Simulation summary

compound	symmetry	system	functional	E_f [eV per atom]	measured
Sc6Co2Sn	Immm	-	r2SCAN	-0.3	-
LuGa	Cmcm	-	r2SCAN	-0.7	-
MnP-type iron monophosphide	-	-	r2SCAN	-0.5	formation enthalpy -28 kcal/mol (298 K)
Sc2ZrN3	Immm	-	r2SCAN	-2.1	-
IrOs3Sc2	P63/mmc, No. 194	-	r2SCAN	-0.5	-
Fe38O39	P-1, No. 2	-	r2SCAN+U	-1.4	-
CaSbO2I	Cmcm	-	r2SCAN+rVV10	-2.1	-
Ni3Fe7	C2/m, No. 12	no spin	r2SCAN	0.6	-
NiCaGe	P4/nmm, No. 129	-	r2SCAN	-0.6	-
HfAuGa	P-6m2	-	r2SCAN	-0.6	-
ScO2H	R-3m, No. 166	-	r2SCAN	-2.7	ScO2H (orthorhombic): formation enthalpy -1093.3 kJ/mol, or -2.8328 eV/atom (298 K)
SnSr3S4	Cmmm, No. 65	-	r2SCAN+rVV10	-2.0	-